Calculated properties

crystal; space group; functional; remark; surface energy per unit area [J m⁻²]; experiment
Ti5N4(01-3) surface; P-1; r²SCAN; -; 1.70; -
3C-SiC(110) surface; -; r2SCAN+rVV10; -; 3.42; SiC (phase not stated): mean surface energy 2.8 J/m² (ceramic)
AcRh2Si2(102) surface; I4/mmm; r²SCAN; -; 1.27; -
MgFeGe2(100) surface; Pbam; r²SCAN; -; 0.75; -
Ta5Ge3(112) surface; I4/mcm; r²SCAN; -; 2.11; -
Ti2Co3Ni3(100) surface; Pmmm; r²SCAN; -; 2.66; -
GdIn7Se20(30-1) surface; P1; r2SCAN+rVV10; -; 0.24; -
Sr2Ag5Sn3(021) surface; Ibam; r²SCAN; -; 0.75; -
AgIn5Hf2(BO3)8(0001) surface; R-3; r²SCAN; may be polar; 1.09; -
LiAl2TaO6(11-26) surface; R3; r²SCAN; -; 1.60; -
Nb5Si3(110) surface; I4/mcm; r²SCAN; -; 2.65; -
CoCuBe2(100) surface; P4/mmm; r²SCAN; -; 2.46; -
MoReSi3(103) surface; I4mm; r²SCAN; -; 1.94; -
TaPd2(110) surface; Immm; r²SCAN; -; 2.04; -
TlBa2TaO6(10-11) surface; R-3; r²SCAN; may be polar; 1.23; -
Zn20Al19As18P3S20(010) surface; Cm; r²SCAN; -; 0.58; -
Sc3Ti3C5(10-1) surface; Cm; r²SCAN; -; 1.59; -
Cs2TiTeS2(110) surface; Cmcm; r²SCAN; -; 0.21; -
Al7As4PS3(010) surface; Pmc21; r2SCAN+rVV10; -; 0.76; -
Co2WAl(331) surface; Fm-3m; r²SCAN; -; 2.70; -
L21 Co2FeAl(111) surface; -; r²SCAN; -; 2.90; -
BaIrIn4(001) surface; Pmma; r²SCAN; -; 0.66; -
K2MgHg2S4(011) surface; Ibam; r2SCAN+rVV10; -; 0.35; -
CaCu2SnSe4(100) surface; I-4; r²SCAN; -; 0.50; -